Simulation summary

- monoclinic Pb₄S₃Te (space group Cm): DFT-PBEsol E_form -0.4 eV/atom